PBEsol on HSE06 geometries gives the (Ga_Si + Zn_Si) complex in silicon (Si) (charge 0, spin 1/2, about Cs symmetry, nucleus: Si with 4 Si at 2.36 to 2.37 Å, 3.82 Å from the atom with the most spin, mean of 2 alike) (remark: probably depends on the cell's size) a net spin on the atom (in its Voronoi cell) of 0.015 electrons.